crystal, symmetry, case, functional, remark, result
"gaseous (1,3-cyclohexadiene)(methylcyclopentadienyl)iridium (Ir(MeCp)(chd))", -, "C atom (bonded to H, 2 C and Ir; C-C 1.43 to 1.44 Å, C-Ir 2.11 Å; one of 2 alike), molecule in vacuo", HSE06 ΔSCF on r²SCAN+rVV10 geometries, "its lab check passed, but lacked some of these elements", "C 1s binding energy (referenced to the vacuum level, calibrated to one measured line) 290.02 eV; ΔBE(C 1s) vs. gas-phase CH4 (reference C bonded to 4 H) -0.82 eV"
"aqueous cleavage of the Si-Si bond of SiH-Si at a corner of a ten-atom cage cut from silicon and capped with H, as on a (111) face (a cluster model of silicon) by water", -, associative reaction in pure water with 3 more waters included explicitly, ωB97M-V/SMD//B3LYP-D4, this method missed its lab check, product complex (PC) electronic energy relative to infinitely separated reactants -61.5 kJ mol⁻¹
amorphous oxide with a metal composition of In:Ga:Zn = 2:1:3, -, "H atom (neighbours In at 1.93 Å (which has 5 O), In at 2.00 Å (5 O); nearest O at 2.54 and 2.59 Å) at an O vacancy holding one H (charge 0; as H on metal; the missing O was bonded to 3 In and 1 Zn; nearest metals In at 2.0 Å, In at 2.1 Å, Zn at 2.4 Å, Zn at 3.2 Å and Zn at 3.2 Å)", HSE06 on r²SCAN geometries, not checked against measurements; a learned potential made the glass; it may ionize in a larger cell; this form is never the stable one in HSE06, A_iso(¹H) 12.5 MHz; ¹H hyperfine coupling tensor principal component (smallest in magnitude) 11.7 MHz; principal value of A(¹H) with the second-largest magnitude 11.8 MHz; largest-magnitude principal value of the ¹H hyperfine tensor 14.0 MHz
KHgAs, P6_3/mmc, r2SCAN-relaxed structure, DFT (r2SCAN), "without dispersion, so weakly bound layers or chains may lie too far apart; its Fermi surface is small, so slight doping could change this greatly; it has a gap, or nearly one, in some functional, so may be no metal", ρ₀λ product along a (constant mean free path approximation) 311 ×10⁻¹⁶ Ω m²; ρλ along the c axis at constant λ 5500 ×10⁻¹⁶ Ω m²; ρ0λ from the directionally averaged conductivity in the constant-mean-free-path approximation 454 ×10⁻¹⁶ Ω m²
hydroxylated (001) surface of anatase TiO2 with 4.7 terminal OH groups per nm², -, "surface Ti atom (bonded to 4 O, and to N of the adsorbate; 1.5 Å below the adsorbate-free surface's top heavy atom) beside the adsorbed product of the step OH* + aniline → NHPh* + H2O, surface coverage 0.78 nm⁻²", r²SCAN ΔSCF on r²SCAN+rVV10 geometries, "the real surface's full reconstruction is left out; its calibration, in a metal, may not carry over; the product may have lower forms; less sure for a transition metal in a compound", "Ti 2p3/2 core ionization energy (relative to the vacuum level of the surface with no adsorbate, calibrated using one experimental peak) 462.37 eV"
dissociation of adsorbed CF2O into adsorbed CFO and F on Rh(211), -, -, harmonic transition-state theory on RPBE//rev-vdW-DF2, -, "decadic logarithm of the forward rate coefficient in s⁻¹ at 200 °C 11.6; decadic logarithm of the forward rate coefficient in s⁻¹ at 300 °C 11.9; decadic logarithm of the forward rate coefficient in s⁻¹ at 400 °C 12.1; log10(k_rev/s⁻¹) at 300 °C, per site at unit coverages 0.2; log10 of the reaction probability per incident gas molecule at 300 °C -5.3"
reaction WHCp2* → WCp2* + H* on W(110), -, -, RPBE//rev-vdW-DF2, this method puts whole depositions too far uphill, ΔE_rxn (species adsorbed separately) -0.13 eV
gas-phase reaction SeO2Cl⁻ → SeO2 + Cl⁻, -, -, ωB97M-V//ωB97X-D3(BJ), not checked against measurements, energy change on dissociation at 0 K 1.55 eV